DFT-r2SCAN gives PtIrGe4 (P4/mmm) (remark: without LO-TO splitting) a highest-frequency Γ mode without LO–TO splitting of 226 cm^-1.

DFT-PBEsol gives ZnRb3F6 (P-1) (remark: without LO-TO splitting) a highest-frequency Γ mode without LO–TO splitting of 432 cm^-1.

DFT (LDA) gives cubic antiperovskite Ca3GeO (Pm-3m) (+1.5% uniaxial strain along [001]) (remark: without LO-TO splitting) a highest-frequency Γ mode without LO–TO splitting of 377 cm^-1.

optPBE-vdW gives MgHg3STe3 (Amm2) (remark: without LO-TO splitting) a highest-frequency Γ mode without LO–TO splitting of 257 cm^-1.

DFT-r2SCAN predicts that TiMn2Ga (Fm-3m) (remark: doubtful; without LO-TO splitting) has a highest-frequency Γ mode without LO–TO splitting of 246 cm^-1.

EAM (force field) predicts that ZrGa2-type Al2Ti (remark: without LO-TO splitting) has a highest-frequency Γ mode without LO–TO splitting of 290 cm^-1.

MACE-MPA-0 (machine-learned potential) gives AlAg2Ti (Fm-3m) (remark: without LO-TO splitting) a highest-frequency Γ mode without LO–TO splitting of 235 cm^-1.

PET-MAD-S 1.6 (machine-learned potential) predicts that Ga3Cu2Y (P6/mmm) (remark: without LO-TO splitting) has a highest-frequency Γ mode without LO–TO splitting of 278 cm^-1.

DFT-r2SCAN gives Hg5CdS2Se4 (P1) (+1% biaxial strain in the (001) plane) (remark: without LO-TO splitting) a highest-frequency Γ mode without LO–TO splitting of 258 cm^-1.

DFT-PBEsol gives SnSi7 (Cm) (remark: without LO-TO splitting) a highest-frequency Γ mode without LO–TO splitting of 499 cm^-1.

PET-MAD-S 1.6 (machine-learned potential) predicts that SnSi3 (Cm) (on the lattice of GeSi3) (remark: without LO-TO splitting) has a highest-frequency Γ mode without LO–TO splitting of 568 cm^-1.

Stillinger-Weber (force field) predicts that Cd2Hg2Se3Te (P-4m2) (remark: without LO-TO splitting) has a highest-frequency Γ mode without LO–TO splitting of 250 cm^-1.

DFT (LDA) predicts that AlGeP (P3m1) (remark: without LO-TO splitting) has a highest-frequency Γ mode without LO–TO splitting of 443 cm^-1.

SevenNet-0+D3(BJ) (machine-learned potential) predicts that SrMgSb (I4/mmm) (at 4 GPa) (remark: without LO-TO splitting) has a highest-frequency Γ mode without LO–TO splitting of 209 cm^-1.

DFT-HSE06 predicts that HfRu2Ga (P4/mmm) (remark: without LO-TO splitting) has a highest-frequency Γ mode without LO–TO splitting of 238 cm^-1.

HSE06+D3(BJ) gives VSc3O4Cl4 (Fmm2) (remark: without LO-TO splitting) a highest-frequency Γ mode without LO–TO splitting of 689 cm^-1.